DFT results

compound & space group & system & theory & remark & result \\
\hline
BiCa$_{6}$S$_{2}$ClF$_{10}$ & No. 107 & - & HSE06 with spin-orbit coupling & - & HSE06 lowest direct band gap minus fundamental band gap, both including spin–orbit coupling 0.01 eV \\
NdTlS$_{2}$ & No. 166 & carriers: electrons & full matrix elements in PBEsol, on HSE06's bands & - & μ$_{e}$ from full e–ph matrix elements 14 cm² V⁻¹ s⁻¹ \\
InTmN$_{2}$ & No. 166 & - & r2SCAN+rVV10 & - & calculated density 9.93 g/cc \\
LaCuSnTe & P4/nmm & (102) surface & PBEsol & perhaps lowered by a distortion & γ$_{surf}$ 0.6 J/m^2 \\
ClO$_{3}$F(10$\bar{1}$1) & No. 160 & - & r2SCAN+rVV10 & - & γ$_{surf}$ 0.1 J/m^2 \\
Ta$_{2}$Ca$_{3}$O$_{8}$ & No. 88 & - & r2SCAN & - & cell volume per atom 13 Å^3/atom \\
Be$_{2}$LaB$_{3}$O$_{8}$ & No. 9 & - & r2SCAN, static, by perturbation theory & - & maximum co-polarised NLO coefficient d in the static limit 1.87 pm/V; powder average of the second-order non-linear coefficient d at zero frequency 1.17 pm/V \\
PbHgSe2 & P3m1 & (01-12) surface & r2SCAN+rVV10 & - & γ$_{surf}$ 0.4 J/m^2 \\
Al$_{2}$B$_{3}$ & No. 166 & - & isotropic Eliashberg theory in r2SCAN & - & T$_{c}$ (isotropic Migdal–Eliashberg) 2.4 K \\
ZrRu2 & P63/mmc & - & G0W0@r2SCAN & - & G0W0 electron lifetime at 2 eV 5.1 fs; mean free path for inelastic scattering of 2 eV electrons at the G0W0 level 1.1 nm; mean free path for inelastic scattering of 5 eV electrons at the G0W0 level 0.6 nm; G0W0 quasiparticle lifetime of holes 2 eV below the Fermi level 4.7 fs; hole λ$_{inel}$ (2 eV, G₀W₀) 1.7 nm \\
Ba4HfBi4 & P-43n & - & HSE06 & - & calculated smallest direct gap 1.43 eV \\
Ge$_{3}$Sb$_{4}$Te$_{3}$ & No. 160 & - & r2SCAN+rVV10 & - & bulk modulus B$_{0}$ 32 GPa \\
Se$_{5}$S & No. 5 & - & r2SCAN & - & formation energy per atom 0.0 eV atom⁻¹ \\
SiPo2 & P21/c & - & r2SCAN & - & formation energy per atom 0.1 eV atom⁻¹ \\
MgI$_{2}$(130) & No. 72 & - & r2SCAN+rVV10 & - & γ$_{surf}$ 0.1 J/m^2 \\
SrHf(BO$_{3}$)$_{2}$(01$\bar{1}$2) surface & R$\bar{3}$ & - & r2SCAN & - & ionization potential 7.5 eV \\